Computed values

With WC, we obtain for the (100) face of TaVO5 (tantalum vanadium oxide) (space group P4/n) (slab thickness = 3.4 Å) (remark: doubtful: the cell's symmetry or starting geometry may have kept it from a lower structure) an ionization potential of 6.56 eV.
Calculations on the (100) face of ordered Mg0.75Zn0.25O (space group P4/nmm) (slab thickness = 4.5 Å) with DFT-HSE06 yield an ionization potential of 4.83 eV.
With DFT-HSE06, we obtain for the (11-20) face of ordered Cd0.2Hg0.2Zn0.6Te (space group R3m) (slab thickness = 6.6 Å) an ionization potential of 5.67 eV.
With DFT-r2SCAN, we obtain for the (100) face of SrO3 (strontium oxide) (space group Aea2) (slab thickness = 17.6 Å) an ionization potential of 4.31 eV.
Calculations on a neutral missing F atom (site 1 of 6) in a sheet of CaF12Sb2 (supercell of 30 atoms) with DFT-PBEsol (remark: doubtful) yield an ionization potential of 7.85 eV.
Calculations on the (100) face of ordered Hg0.5Zn0.5Te (space group Pmn21) (slab thickness = 4.4 Å) with r2SCAN+rVV10 yield an ionization potential of 5.41 eV.
Calculations on the (001) face of BTO (space group C2/c) (slab thickness = 5.9 Å) with DFT-r2SCAN yield an ionization potential of 5.69 eV.
Calculations on the (110) face of thortveitite-type calcium pyroarsenate (slab thickness = 16.6 Å) with HISS (remark: doubtful: the cells may differ in a second way, such as a distortion that only some of them made, so their differences needn't come from the stated change) yield an ionization potential of 8.53 eV.